Calculated properties

PET-MAD-S 1.6+D3(BJ) (machine-learned potential) gives Zn₃MgTe₄ (space group #215) a cell volume per atom of 29 A^3/atom.